| crystal | symmetry | system | functional | remark | net spin moment of the cell [μB] | largest spin moment on one atom [μB] |
|---|---|---|---|---|---|---|
| zinc blende gallium nitride | - | Te replacing Ga (Te_Ga), substituted fraction x = 1/16 | r2SCAN+rVV10 | doubtful: the moment doesn't fit the electron count, so bands are partly filled on this k-mesh | 0.720 | 0.112 |
| Ba3V2O8 | R-3m | Te substituting for V, 25% Te | r2SCAN | doubtful | 0.200 | 0.054 |